First-principles data

DFT (r2SCAN) run on Cu15Si4-type Li15Ge4 finished: states at the Fermi level per eV per atom of its element (Ge 4s) = 0.005, states at the Fermi level per eV per atom of its element (Ge 4p) = 1.36
DFT (r2SCAN) run on trigonal Cu2EuCaSb2 (P-3m1) finished: states at the Fermi level per eV per atom of its element (Ca 3d) = 0.050, states at the Fermi level per eV per atom of its element (Eu 5d) = 0.26, states at the Fermi level per eV per atom of its element (Eu 4f) = 0.29, states at the Fermi level per eV per atom of its element (Cu 3d) = 0.021, states at the Fermi level per eV per atom of its element (Sb 5s) = 0.003, states at the Fermi level per eV per atom of its element (Sb 5p) = 0.064
DFT (r2SCAN) run on tetragonal Ni5La2C3 (P4/mbm) finished: states at the Fermi level per eV per atom of its element (La 5d) = 0.18, states at the Fermi level per eV per atom of its element (La 4f) = 0.018, states at the Fermi level per eV per atom of its element (Ni 3d) = 0.24, states at the Fermi level per eV per atom of its element (C 2p) = 0.12
DFT (r2SCAN) run on hexagonal In3IrSc3Si2 (P-62m) finished: states at the Fermi level per eV per atom of its element (Sc 3d) = 0.53, states at the Fermi level per eV per atom of its element (Ir 5d) = 0.15, states at the Fermi level per eV per atom of its element (In 5s) = 0.013, states at the Fermi level per eV per atom of its element (In 5p) = 0.11, states at the Fermi level per eV per atom of its element (Si 3p) = 0.063
DFT (r2SCAN) run on orthorhombic Ga3IrHf3 (Cmcm) finished: states at the Fermi level per eV per atom of its element (Hf 5d) = 0.78, states at the Fermi level per eV per atom of its element (Ir 5d) = 0.48, states at the Fermi level per eV per atom of its element (Ga 4s) = 0.015, states at the Fermi level per eV per atom of its element (Ga 4p) = 0.18
DFT (r2SCAN) run on trigonal Zn6AuCa2 (P-3m1) finished: states at the Fermi level per eV per atom of its element (Ca 3d) = 0.67, states at the Fermi level per eV per atom of its element (Au 5d) = 0.085, states at the Fermi level per eV per atom of its element (Zn 3d) = 0.008
DFT (r2SCAN) run on Ba4SnP (P4/mmm) finished: states at the Fermi level per eV per atom of its element (Ba 5d) = 0.33, states at the Fermi level per eV per atom of its element (Sn 5s) = 0.014, states at the Fermi level per eV per atom of its element (Sn 5p) = 0.075, states at the Fermi level per eV per atom of its element (P 3p) = 0.033
DFT (r2SCAN) run on orthorhombic Zn2Rh3Nb (Cmmm) finished: states at the Fermi level per eV per atom of its element (Nb 4d) = 0.44, states at the Fermi level per eV per atom of its element (Rh 4d) = 0.33, states at the Fermi level per eV per atom of its element (Zn 3d) = 0.005
DFT (r2SCAN) run on orthorhombic PdV12Ge3 (Pmmm) finished: states at the Fermi level per eV per atom of its element (V 3d) = 1.26, states at the Fermi level per eV per atom of its element (Pd 4d) = 0.37, states at the Fermi level per eV per atom of its element (Ge 4s) = 0.016, states at the Fermi level per eV per atom of its element (Ge 4p) = 0.16
DFT (r2SCAN) run on tetragonal InSr8 (I4/mmm) finished: states at the Fermi level per eV per atom of its element (Sr 4d) = 0.61, states at the Fermi level per eV per atom of its element (In 5s) = 0.021, states at the Fermi level per eV per atom of its element (In 5p) = 0.86
DFT (r2SCAN) run on tetragonal FeHf2B2 (P4/mbm) finished: states at the Fermi level per eV per atom of its element (Hf 5d) = 0.37, states at the Fermi level per eV per atom of its element (Fe 3d) = 0.55, states at the Fermi level per eV per atom of its element (B 2p) = 0.11
DFT (r2SCAN) run on monoclinic Ni2Ba3P4 (C2/m) finished: states at the Fermi level per eV per atom of its element (Ba 5d) = 0.23, states at the Fermi level per eV per atom of its element (Ni 3d) = 0.60, states at the Fermi level per eV per atom of its element (P 3p) = 0.39
r²SCAN+rVV10 run on monoclinic Ta2CrSeS5 (Cm) finished: states at the Fermi level per eV per atom of its element (Cr 3d) = 0.77, states at the Fermi level per eV per atom of its element (Ta 5d) = 0.94, states at the Fermi level per eV per atom of its element (Se 4p) = 0.11, states at the Fermi level per eV per atom of its element (S 3p) = 0.10
DFT (r2SCAN) run on Hf2Ga3Al (Cmmm) finished: states at the Fermi level per eV per atom of its element (Hf 5d) = 0.51, states at the Fermi level per eV per atom of its element (Ga 4s) = 0.027, states at the Fermi level per eV per atom of its element (Ga 4p) = 0.13, states at the Fermi level per eV per atom of its element (Al 3p) = 0.15
DFT (r2SCAN) run on orthorhombic NbSb (Cmcm) finished: states at the Fermi level per eV per atom of its element (Nb 4d) = 0.73, states at the Fermi level per eV per atom of its element (Sb 5s) = 0.015, states at the Fermi level per eV per atom of its element (Sb 5p) = 0.092
DFT (r2SCAN) run on FeAu8 (I4/mmm) finished: states at the Fermi level per eV per atom of its element (Fe 3d) = 1.16, states at the Fermi level per eV per atom of its element (Au 5d) = 0.10
DFT (r2SCAN) run on tetragonal Pd2RhHf (P4/mmm) finished: states at the Fermi level per eV per atom of its element (Hf 5d) = 0.29, states at the Fermi level per eV per atom of its element (Rh 4d) = 1.18, states at the Fermi level per eV per atom of its element (Pd 4d) = 0.56
DFT (r2SCAN) run on rhombohedral Ta3NpNa4N8 (R-3m) finished: states at the Fermi level per eV per atom of its element (Np 6d) = 0.022, states at the Fermi level per eV per atom of its element (Np 5f) = 1.57, states at the Fermi level per eV per atom of its element (Ta 5d) = 0.25, states at the Fermi level per eV per atom of its element (N 2p) = 0.039
DFT (r2SCAN) run on monoclinic TiZrCa2As4 (P2/m) finished: states at the Fermi level per eV per atom of its element (Ca 3d) = 0.094, states at the Fermi level per eV per atom of its element (Zr 4d) = 0.23, states at the Fermi level per eV per atom of its element (Ti 3d) = 0.40, states at the Fermi level per eV per atom of its element (As 4s) = 0.001, states at the Fermi level per eV per atom of its element (As 4p) = 0.12
DFT (r2SCAN) run on monoclinic Ga3RuSr (C2/m) finished: states at the Fermi level per eV per atom of its element (Sr 4d) = 0.093, states at the Fermi level per eV per atom of its element (Ru 4d) = 0.10, states at the Fermi level per eV per atom of its element (Ga 4s) = 0.003, states at the Fermi level per eV per atom of its element (Ga 4p) = 0.051
DFT (r2SCAN) run on BaPt3AuGa (P-6m2) finished: states at the Fermi level per eV per atom of its element (Ba 5d) = 0.23, states at the Fermi level per eV per atom of its element (Pt 5d) = 0.24, states at the Fermi level per eV per atom of its element (Au 5d) = 0.076, states at the Fermi level per eV per atom of its element (Ga 4s) = 0.044, states at the Fermi level per eV per atom of its element (Ga 4p) = 0.35
DFT (r2SCAN) run on tetragonal AlZn4Pd3Sr2 (P-4m2) finished: states at the Fermi level per eV per atom of its element (Sr 4d) = 0.43, states at the Fermi level per eV per atom of its element (Pd 4d) = 0.17, states at the Fermi level per eV per atom of its element (Zn 3d) = 0.010, states at the Fermi level per eV per atom of its element (Al 3p) = 0.95
r²SCAN+U+rVV10 run on monoclinic Fe2MgKCl8 (C2/m) finished: states at the Fermi level per eV per atom of its element (Fe 3d) = 3.59, states at the Fermi level per eV per atom of its element (Cl 3p) = 0.19
DFT (r2SCAN) run on hexagonal ZnAu2 (P63/mmc) finished: states at the Fermi level per eV per atom of its element (Au 5d) = 0.071, states at the Fermi level per eV per atom of its element (Zn 3d) = 0.005
DFT (r2SCAN) run on AuSc4SeS2 (P2/m) finished: states at the Fermi level per eV per atom of its element (Au 5d) = 0.062, states at the Fermi level per eV per atom of its element (Sc 3d) = 0.93, states at the Fermi level per eV per atom of its element (Se 4p) = 0.079, states at the Fermi level per eV per atom of its element (S 3p) = 0.069
DFT (r2SCAN) run on Ba2Ga3Si (Fmmm) finished: states at the Fermi level per eV per atom of its element (Ba 5d) = 0.56, states at the Fermi level per eV per atom of its element (Ga 4s) = 0.005, states at the Fermi level per eV per atom of its element (Ga 4p) = 0.31, states at the Fermi level per eV per atom of its element (Si 3p) = 0.24
r²SCAN+rVV10 run on rhombohedral U3Rb3GeSe8 (R-3m) finished: states at the Fermi level per eV per atom of its element (U 6d) = 0.15, states at the Fermi level per eV per atom of its element (U 5f) = 1.00, states at the Fermi level per eV per atom of its element (Ge 4s) = 0.002, states at the Fermi level per eV per atom of its element (Ge 4p) = 0.005, states at the Fermi level per eV per atom of its element (Se 4p) = 0.049
DFT (r2SCAN) run on Nb6SbTe (Pm-3) finished: states at the Fermi level per eV per atom of its element (Nb 4d) = 0.50, states at the Fermi level per eV per atom of its element (Sb 5s) = 0.006, states at the Fermi level per eV per atom of its element (Sb 5p) = 0.053, states at the Fermi level per eV per atom of its element (Te 5s) = 0.009, states at the Fermi level per eV per atom of its element (Te 5p) = 0.050
DFT (r2SCAN) run on monoclinic Y6P2SeS3 (C2/m) finished: states at the Fermi level per eV per atom of its element (Y 4d) = 0.52, states at the Fermi level per eV per atom of its element (P 3p) = 0.062, states at the Fermi level per eV per atom of its element (Se 4p) = 0.059, states at the Fermi level per eV per atom of its element (S 3p) = 0.058
DFT (r2SCAN) run on In5GaSn (Imma) finished: states at the Fermi level per eV per atom of its element (In 5s) = 0.12, states at the Fermi level per eV per atom of its element (In 5p) = 0.32, states at the Fermi level per eV per atom of its element (Ga 4s) = 0.13, states at the Fermi level per eV per atom of its element (Ga 4p) = 0.31, states at the Fermi level per eV per atom of its element (Sn 5s) = 0.080, states at the Fermi level per eV per atom of its element (Sn 5p) = 0.48
DFT (r2SCAN) run on Ta5VMo6 (Immm) finished: states at the Fermi level per eV per atom of its element (Ta 5d) = 0.37, states at the Fermi level per eV per atom of its element (V 3d) = 0.59, states at the Fermi level per eV per atom of its element (Mo 4d) = 0.58
r²SCAN+rVV10 run on La6Sb2Te3Se (C2/m) finished: states at the Fermi level per eV per atom of its element (La 5d) = 0.66, states at the Fermi level per eV per atom of its element (La 4f) = 0.14, states at the Fermi level per eV per atom of its element (Sb 5s) = 0.003, states at the Fermi level per eV per atom of its element (Sb 5p) = 0.070, states at the Fermi level per eV per atom of its element (Te 5s) = 0.003, states at the Fermi level per eV per atom of its element (Te 5p) = 0.063